Simulation summary

formula, symmetry, case, method, remark, result
L12 Ni3Fe, "Pm-3m, cubic", "(111) surface, 8.1 Å thick", PW91, doubtful, spin polarisation near the Fermi level -63.41 %
HfVO4, "P-421m, tetragonal", "(100) surface, 4.7 Å thick", PBEsol, "doubtful: differences from other cells or methods may come from unequal k-meshes, smearings or other settings", spin polarisation near the Fermi level 99.63 %
WCo2, "Fd-3m, cubic", -, rVV10, doubtful: the result may owe much to the strain of another method's geometry, spin polarisation near the Fermi level -1.49 %; largest spin moment on one atom 0.046 μB
CrPtTe2, P-3m1, "(11-20) surface, 6.2 Å film", PBEsol, doubtful, spin polarisation near the Fermi level -15.73 %
PtNiCu2, "Cm, monoclinic", "(010) surface, 5.3 Å thick", PBEsol, doubtful, spin polarisation near the Fermi level -64.78 %
SrBaRhO4, "I4mm, tetragonal", -, SCAN, doubtful, spin polarisation near the Fermi level -67.17 %; largest spin moment on one atom 0.583 μB
MnFeNi2, "I-4m2, tetragonal", "(100) surface, 5.2 Å thick", PBEsol, not the ground state, spin polarisation near the Fermi level -35.00 %; largest spin moment on one atom 3.587 μB
MgAg3, -, "(111) thin film, roughly 7 Å in thickness, outermost Mg sites occupied by Ti", LDA, -, spin polarisation near the Fermi level 58.55 %; largest spin moment on one atom 1.467 μB
Cr2SbBr2I, "Pmm2, orthorhombic", -, r²SCAN, -, spin polarisation near the Fermi level 81.87 %; largest spin moment on one atom 3.659 μB
CoPt, -, "(110) film, about 11 Å thick, with Al for the outermost Pt", PBE, doubtful, spin polarisation near the Fermi level -70.51 %
H2CoO2, P-3m1, -, rev-vdW-DF2, -, spin polarisation near the Fermi level -99.84 %; largest spin moment on one atom 2.612 μB
CoPtAgAl, "F-43m, cubic", "(110) surface, 8.6 Å thick", r²SCAN, -, spin polarisation near the Fermi level -26.45 %